DFT results

amorphous InGaZnO_x (In/Ga/Zn molar ratio 4/2/3), O atom (bonded to 1 In, 2 Ga and 1 Zn; 3.28 Å from the defect) at interstitial H (charge -1; as a hydroxyl; nearest metals Zn at 2.4 Å, Ga at 2.5 Å, Zn at 3.0 Å, In at 3.2 Å and Ga at 3.3 Å) by LAK on r²SCAN geometries (remark: such values missed their lab check; a learned potential made the glass; it may ionize in a larger cell; metals trap two of the electrons, and in HSE06 such forms are almost never as stable as charge +1; includes a lasting rearrangement of the glass) -> ¹⁷O quadrupolar coupling constant C_Q -2.30 MHz
Al in place of one Si atom 4.5 Å below the Si-terminated CoSi2(111) surface by r²SCAN+rVV10 on rescaled rev-vdW-DF2 geometries (remark: the same calculation in rev-vdW-DF2 missed its lab check on pure metals; the thin clean slab is slightly more stable with its upper planes slid) -> Al_Si defect formation energy with chemical potentials from solid Al and solid Si 0.26 eV, E$_{seg}$ (vs. equivalent site 6.1 Å deep, negative when this site is preferred) 0.01 eV
gas-phase reaction Ru(chd)(CO)2 + Si(NH2)(OSiH3)3 → RuH(NHSi(OSiH3)3)(chd)(CO)2, second reactant: a molecular model of an amino group on oxide; surface modeled: silicon oxynitride; chd: 1,3-cyclohexadiene by ωB97X-D3(BJ) (remark: the pair has a much lower bound form, so the molecule may stay on the site instead; a species has a lower, rearranged form; the path may end in a higher isomer of the product) -> ΔS$_{rxn}$ at 298 K and 1 bar -220.6 J/(mol K), ΔZPE of reaction -0.3 kJ/mol
cubic gallium monoarsenide, O$_{\mathrm{As}}$–B$_{\mathrm{Ga}}$ pair, charge +1 by r2SCAN (remark: such values missed their lab check, which had only other elements; one k-point can split like atoms by about 0.3 eV) -> Ga 2p E$_{B}$(defective) − E$_{B}$(pristine) in the initial-state picture for an atom 2.3 Å from the defect centre 0.67 eV, Ga 2p core-electron binding energy shift ΔCEBE referenced to defect-free bulk (initial-state model, mean of 2 atoms at a distance of 3.6 Å from the defect centre) 0.88 eV, Ga 2p core-electron binding energy shift ΔCEBE referenced to defect-free bulk (initial-state model, mean of 2 atoms at a distance of 3.9 Å from the defect centre) 0.05 eV, Ga 2p core-electron binding energy shift ΔCEBE referenced to defect-free bulk (initial-state model, mean of 2 atoms at a distance of 4.2 Å from the defect centre) 0.33 eV
clean Mo(110), O atom (bonded to N, and to 2 Mo of the surface) of intact adsorbed NO, coverage 0.89 per nm² by r²SCAN+rVV10 -> length of the O–N bond 1.45 Å, shortest O–Mo bond length to the surface 2.05 Å, largest O(adsorbate)–Mo(surface) bond distance 2.24 Å, vertical offset Δz from the highest non-H atom of the pre-adsorption surface 1.6 Å
hydroxyl-covered monoclinic HfO$_{2}$($\bar{1}$11) with OH densities of 2.3 nm⁻² (terminal) and 2.3 nm⁻² (bridging), O atom (in C9H17HfN2O3; bonded to 2 O) of the adsorbed product of the step O-Hf(C5H5)(NMe2)2* + O3 → O-Hf(C5H5)(NMe2)(NMeCH2-OOOH)* (earlier: HfCp(NMe2)3 binds at O-H and loses NMe2 as HNMe2), coverage 0.76 per nm² by PBEsol ΔSCF on r²SCAN+rVV10 geometries (remark: not checked against measurements; the product may have lower forms; less sure, as electrons probably drifted into a level that the hole pulls down) -> core-level O 1s binding-energy shift (relative to O bonded to 2 O in gaseous O3) -7.37 eV
4H-SiC (space group P6₃mc) in which N replaces 2.78% of the C atoms (1.3×10²¹ cm⁻³), periodic array of neutral dopants, site beside 4 Si (hexagonal), at the undoped r2SCAN lattice, site symmetry 3m, no spin-orbit coupling by HSE06 on r²SCAN geometries (remark: this method missed its lab check; another form is close in energy, and other methods may prefer it) -> calculated doping-induced change in the separation of the host-like conduction and valence band edges -0.003 eV
w-AlN with 18.8% Hf and 6.25% compensating vacancies on the cation sublattice, stress-free, one quasi-random Al36Hf9N48 cell by HSE06 on r²SCAN+rVV10 geometries (remark: this method missed its lab check) -> calculated VBM–CBM gap (counting any defect levels) 3.73 eV
wurtzite GaN in P63mc, interstitial F, charge +1 by r2SCAN -> N Bader charge (one atom, 2.8 Å from the defect center) -1.60 e, N Bader charge (one atom, 2.9 Å from the defect center) -1.60 e, q$_{Bader}$(Ga) averaged over 2 atoms 2.9 Å from the defect center 1.62 e, Ga Bader charge (one atom, 3.0 Å from the defect center) 1.63 e, N Bader charge (one atom, 3.0 Å from the defect center) -1.62 e, q$_{Bader}$(N) averaged over 2 atoms 3.3 Å from the defect center -1.60 e
diamond cubic elemental silicon, Cr$_{\mathrm{i}}$–B$_{\mathrm{Si}}$ pair, charge 0, spin 5/2, about C3v symmetry, nucleus: B with 4 Si at 2.07 to 2.17 Å and 1 Cr at 2.25 Å, part of the defect, 2.25 Å from the atom with the most spin by r²SCAN on HSE06 geometries (remark: in a test radical the isotropic part was over 25% off the all-electron value) -> ¹¹B isotropic HFCC -4.58 MHz, b(¹¹B) (A∥ = a + 2b) 0.73 MHz
gas-phase reaction HN(CH3)2 → CH3NCH2 + H2 by transition-state theory on CCSD(T)//PBE0-D3(BJ) with Lindemann falloff (remark: the same calculation in ωB97M-V missed its lab check on main-group rates) -> log10(k/s⁻¹) at 300 °C and 100 Pa N$_{2}$ -25.5
single adatom of Mo on Cu(111) with one quarter of its top-layer sites taken by Bi by r²SCAN+rVV10 (remark: functionals disagree on its spin; the added element's arrangement is assumed) -> d$_{TS}$(ad–Cu), shortest, lowest-barrier hop 2.45 Å, height h at the TS of the most favorable hop, above the top atom of the clean surface 1.21 Å, net Bader charge at the saddle point of the lowest-energy hopping path 0.41 e, absolute value of the Hirshfeld-projected spin moment on the adatom, easiest-hop TS 3.78 μB
pseudomorphic molybdenum on rhodium (111), 1 monolayer by r²SCAN+rVV10 (remark: the slab's magnetism may be an artefact) -> surface work function 5.45 eV, nearest-neighbour distance between first-layer atoms and substrate Rh atoms 2.63 Å, net Bader charge per atom of the first layer 0.28 e, absolute value of the Hirshfeld-projected spin moment per atom, top layer 0.00 μB, d-band center of the top layer relative to the Fermi level -0.15 eV
asymmetric 52.2° grain boundary (5 -11 3)/(-5 -9 7) (Σ31) in CsCl-type RuAl by PBEsol + Landauer transport (remark: the same calculation in r2SCAN missed its lab check on pure metals' clean boundaries; a lower structure may exist; without spin, though a magnetic state lies lower) -> resistance-area product 1.59 fΩ m², average electron reflection coefficient, incident from the (5 $\bar{1}$1 3) grain 68.0 %, average electron reflection coefficient, incident from the ($\bar{5}$ $\bar{9}$ 7) grain 68.8 %, G/A (Landauer) 0.4312 ×10¹⁵ S/m²
gas-phase ion-pair formation e⁻ + HiPr-amd → (CH3)2CHNC(CH3)NH⁻ + iPr⁺ + e⁻, parent molecule: N,N'-diisopropylacetamidine by PBE0-D3(BJ)//ωB97X-D3(BJ) (remark: not checked against measurements) -> minimum energy thermochemically required for the reaction at 0 K 8.77 eV
AuCuSn in #139, r2SCAN structure by HSE06 + Boltzmann transport with a constant mean free path (remark: the same calculation in r2SCAN missed its lab check) -> low-field Hall coefficient R$_{0}$ for H ∥ a at T = 295 K -0.572 ×10⁻¹⁰ m³/C, 295 K low-field ordinary Hall coefficient (B along c, electrons negative, holes positive) -0.398 ×10⁻¹⁰ m³/C, directionally averaged low-field Hall coefficient R$_{0}$ at T = 295 K -0.514 ×10⁻¹⁰ m³/C
Si$_{0.5}$Ge$_{0.5}$(100)-(2×1), with one H on each dimer atom, etch step (*Ge)SiF3 + HF(g) → *GeH + SiF4(g) (HF breaking the last Si-Ge back bond; once the site has reacted with 2 HF), at a site where one Si atom starts bonded to F at 1.58, F at 1.59, F at 1.59, Ge at 2.37 Å, 1.22 nm² cell by transition-state theory on RPBE//r²SCAN+rVV10 (remark: r2SCAN+rVV10 missed its lab check on barriers; one random arrangement of the alloy) -> log10 of the rate per vacant site in s⁻¹ for barrier crossing from the gas phase, 1 Torr and 25 °C -22.0, log10 of the rate per vacant site in s⁻¹ for barrier crossing from the gas phase, 1 Torr and 250 °C -11.5, log10 of the rate per vacant site in s⁻¹ for barrier crossing from the gas phase, 1 Torr and 600 °C -5.8
P + Hg system (two neutral atoms in free space), lowest electronic state found, head-on collision, by centre-of-mass energy by scalar-relativistic ωB97M-V (remark: not checked against measurements) -> distance of closest approach at 1 eV 2.081 Å, distance of closest approach at 3 eV 1.851 Å, distance of closest approach at 10 eV 1.599 Å, distance of closest approach at 30 eV 1.347 Å, distance of closest approach at 100 eV 1.070 Å, distance of closest approach at 300 eV 0.836 Å
gaseous SiH2(SMe), name: dihydrido(methanethiolato)silicon by binary-encounter-Bethe (BEB) theory on Hartree-Fock orbitals with an ωB97M-V threshold (remark: not checked against measurements) -> electron collisional ionisation rate coefficient in a Maxwellian plasma with kT_e = 2 eV 6e-16 m³/s, electron collisional ionisation rate coefficient in a Maxwellian plasma with kT_e = 3 eV 3.7e-15 m³/s, electron collisional ionisation rate coefficient in a Maxwellian plasma with kT_e = 5 eV 2e-14 m³/s, electron collisional ionisation rate coefficient in a Maxwellian plasma with kT_e = 10 eV 8.8e-14 m³/s
reaction Ru(CH3)Cp(CO)2(g) + 14 H2O(g) → Ru(s) + 8 CO2(g) + 18 H2(g) by r²SCAN+rVV10//rev-vdW-DF2 (remark: this method missed its lab check, putting depositions too far uphill) -> electronic energy change of the reaction, ΔE 6.80 eV, reaction free energy at 200 °C with each gas at 1 bar -1.71 eV, reaction free energy at 300 °C with each gas at 1 bar -2.83 eV, reaction free energy at 400 °C with each gas at 1 bar -4.00 eV
wurtzite Al0.75Sc0.25N with Ga on 8.33% of the cation sites, (0001) film at -3% biaxial strain, one quasi-random Al32Sc12Ga4N48 cell, single domain by PBEsol (remark: the same calculation in r2SCAN+rVV10 missed its lab check) -> effective piezoelectric coefficient d$_{33}$,f of a clamped film along the film normal 4.23 pm/V
H-precovered Si$_{0.75}$Ge$_{0.25}$(001)-(2×1), reaction site excepted, reaction Cl* + H* → HCl(g) (recombinative desorption) at neighbouring atoms of two dimers in one row (Si-Cl and Si-H), 2.41 nm² cell by r²SCAN+rVV10 (remark: one random arrangement of the alloy; the saddle may be that of another motion) -> ΔE$_{ZPE}$ of activation -0.05 eV
Cu at an Ta site in a-Ta$_{39}$Al$_{14}$N$_{47}$, mean over sites by r2SCAN (remark: not checked against measurements; a learned potential made the glass) -> formation energy of the substitutional atom, bulk Cu and Ta references 1.76 eV
zinc blende carborundum, Sn$_{\mathrm{C}}$ center, neutral, 1e20 defects/cm³ by PBEsol (partly with r²SCAN force constants) + T-matrix and Boltzmann transport (remark: the same calculation in r2SCAN missed its lab check; may not be converged in the phonon mesh) -> lattice thermal conductivity (T = 300 K, boundary mean free path Λ$_{b}$ = 20 nm) 27.8 W/mK, lattice thermal conductivity (T = 300 K, boundary mean free path Λ$_{b}$ = 100 nm) 57.9 W/mK, lattice thermal conductivity (T = 300 K, boundary mean free path Λ$_{b}$ = 1000 nm) 89.5 W/mK
gas-phase dissociative electron attachment e⁻ + n-C6H14 → nBu + C2H5⁻, parent molecule: hexane by PBE0-D3(BJ)//ωB97X-D3(BJ) (remark: not checked against measurements) -> minimum energy thermochemically required for the reaction at 0 K 3.97 eV
amorphous SiO$_{2}$ with 4.1 OH per 100 Å² of surface, reaction MeSH → SMe* + H* (by S-H scission, opening one of the surface's Si-O bonds; MeSH = methanethiol), 1.45 nm² cell by HSE06-D3(BJ)//r²SCAN+rVV10 (remark: not checked against measurements; one patch of a glass that a learned potential made; the slab has a lower form) -> reaction energy to the adsorbed products, relative to the separated reactants 0.05 eV
am-InGaZnO$_{4}$, O atom (bonded to 2 In, 1 Ga and 1 Zn; 3.44 Å from the defect) at interstitial H (charge +1; as a hydroxyl; nearest metals Ga at 2.3 Å, Zn at 2.6 Å, In at 2.8 Å, In at 2.9 Å and In at 3.0 Å) by r2SCAN (remark: not checked against measurements; a learned potential made the glass; includes a lasting rearrangement of the glass; without the cell's charged background, about 0.2 eV higher per unit of positive charge; with the core hole its sign may differ) -> O 1s binding energy shift in the initial-state approximation, relative to the O mean in the pristine film -0.47 eV, ΔE$_{B}$(O 1s, initial state) with respect to the same site in the defect-free cell -0.11 eV
oxygen vacancy near the a-SiO$_{2}$/a-InGaZnO$_{4}$ interface, 1.2 Å into the amorphous InGaZnO4 from interface 2, at a site bonded to 3 In by HSE06 (remark: one site in one model; a metastable level; the glass itself may hold the carrier; this method missed its lab check) -> thermodynamic charge-state transition energy (+1/0) measured from the valence band top of amorphous InGaZnO$_{4}$ 1.78 eV, thermodynamic transition level (+1/0), energy below the conduction band minimum of amorphous InGaZnO$_{4}$ 0.84 eV, thermodynamic charge-state transition energy (+1/0) measured from the valence band top of amorphous SiO$_{2}$ 2.94 eV, thermodynamic transition level (+1/0), energy below the conduction band minimum of amorphous SiO$_{2}$ 4.53 eV
H_O in a-InZnO (In:Zn = 1:2) by HSE06 (relaxed in HSE06) (remark: a learned potential made the glass; not checked against measurements; leaves out levels buried in the valence band; some of its traps are shallow in r2SCAN, and may ionise in a larger cell) -> std. dev. over sites of the occupied defect KS level, charge -1 0.30 eV
F_O substitutional defect in the TiN(001)/m-HfO$_{2}$(010)/TiN(001) heterostructure with 3.7 O/nm² in excess, 10.0 Å from the electrode's outer plane at interface 1, in the monoclinic HfO2, at a site bonded to 3 Hf, 9.4×10¹³ per cm² by HSE06 (remark: one site in one model) -> charge state at the electrode Fermi level 1 e, defect-induced gain in Bader electrons of the electrode 0.58, shortest bond length of the F atom, to Hf 2.16 Å, Q$_{Bader}$(F) -0.82 e
the reaction CH3CH(CH3)NCH* → CH3C(CH3)NCH* + H* on Ni/Si-terminated NiSi(111) by harmonic transition-state theory on r²SCAN+rVV10//rev-vdW-DF2 (remark: the same calculation in rev-vdW-DF2 missed its lab check on barriers) -> log10 of the forward rate coefficient in s⁻¹ at 200 °C 2.6, log10 of the forward rate coefficient in s⁻¹ at 300 °C 4.3, log10 of the forward rate coefficient in s⁻¹ at 400 °C 5.5, log10 k$_{b}$ (s⁻¹ per site, unit coverages) at 300 °C 1.6
amorphous indium-gallium oxide (3:1 In:Ga), O atom (bonded to 4 In; 3.35 Å from the defect) at an O vacancy (charge +2; the missing O was bonded to 4 In and 1 Ga; nearest metals Ga at 2.2 Å, In at 2.2 Å, In at 2.4 Å, In at 2.5 Å and In at 2.6 Å) by HSE06 on r²SCAN geometries (remark: such values missed their lab check; a learned potential made the glass; includes a lasting rearrangement of the glass) -> ¹⁷O quadrupolar coupling constant C_Q -1.85 MHz